DFT results

[PBE] TiSnSi2O8 (P3): formation energy = -2.46 eV/atom
[vdW-DF-cx] Fe2Ru2Ni (I4mm) (remark: doubtful: it includes the strain energy of another functional's geometry): formation energy = 0.13 eV/atom
[SevenNet-0 (machine-learned potential)] Ge3SSe5 (P3m1) (remark: doubtful: it includes the strain energy of another functional's geometry): formation energy = -0.20 eV/atom
[PBEsol] GeSiCSn (P3m1) (remark: doubtful: it includes the strain energy of another functional's geometry): formation energy = 0.46 eV/atom
[PBEsol] TiSi5C6 (P3m1): formation energy = -0.20 eV/atom
[rSCAN] MnP-type molybdenum monoarsenide (Pnma) (remark: doubtful: it includes the strain energy of another functional's geometry): formation energy = -0.29 eV/atom
[LDA] ZnCd2F2Br4 (Pmmm): formation energy = -1.34 eV/atom
[vdW-DF-cx] Cu6PtNi (P4/mmm): formation energy = -0.05 eV/atom